Calculated properties

a-Si3N4 with an areal density of 4.3 per nm² for NH2 and 4.3 per nm² for NH, reaction N-H* + Ru(EtCp)2 → N-Ru(EtCp)* + EtCpH (Ru(EtCp)2 = bis(ethylcyclopentadienyl)ruthenium) at a full inhibitor layer of acetic acid (bound by AcOH + NH2* → C2H3O2* + NH3; 4.3 per nm²), simulation cell cross-section 1.16 nm² by HSE06-D3(BJ)//r²SCAN+rVV10 (remark: not checked against measurements; a spectator ligand has slipped on or left its metal; its edge-sharing tetrahedra may be unusually reactive; one patch of a glass that a learned potential made; the slab has a lower form) -> ΔETS (vs. separated reactants) 2.55 eV, reaction barrier from the adsorbed state 3.36 eV, change in transition-state energy on inhibition, inhibited minus uninhibited, most favourable site on each surface 0.87 eV